Calculations on an O atom (bonded to 1 Ga and 2 Zn at 1.85 to 1.91 Å) in low-density amorphous structure of InGaZnO₄ at 5.53 grams per cubic centimetre (pristine, quenched model 8) with HSE06 on r2SCAN geometries (remark: such values missed their lab check; a learned potential made the glass; the sign means little, as η is near 1) yield a C_Q (e²qQ/h) of ¹⁷O of 5.35 MHz.